Calculated properties

GaAlTe3 (Cc), (110) surface / r2SCAN+rVV10 (remark: may be polar) / surface energy σ 0.6 J m⁻²
(100) TlBi2F7 surface (#65) / r2SCAN+rVV10 / surface energy σ 0.4 J m⁻²
H5IO6 (#14) / diffusion Monte Carlo on cohesion (with LDA's fixed nodes) / atomisation energy per atom calculated with diffusion QMC 3.07 eV per atom
(411) PdAg4Au4 surface (#139) / r2SCAN / E_vac − EF 4.6 eV